## an isolated pair of neutral Sr and Bi atoms, lowest electronic state found
scalar-relativistic r²SCAN results
HOMO energy at 0.35 Å: -3.88 eV
HOMO energy at 0.4 Å: -2.29 eV
HOMO energy at 0.45 Å: -2.34 eV
HOMO energy at 0.5 Å: -3.30 eV
HOMO energy at 0.6 Å: -3.67 eV
HOMO energy at 0.7 Å: -4.02 eV

## single gas-phase pair of neutral Sn and Pb atoms, energetically most favorable electronic state identified
scalar-relativistic r²SCAN results
ΔE from the lowest to the next-lowest electronic configuration found at R = 0.4 Å: 0.54 eV
ΔE from the lowest to the next-lowest electronic configuration found at R = 0.45 Å: 0.04 eV
ΔE from the lowest to the next-lowest electronic configuration found at R = 0.5 Å: 0.50 eV
ΔE from the lowest to the next-lowest electronic configuration found at R = 0.7 Å: 0.48 eV
ΔE from the lowest to the next-lowest electronic configuration found at R = 0.8 Å: 0.18 eV
ΔE from the lowest to the next-lowest electronic configuration found at R = 0.9 Å: 0.69 eV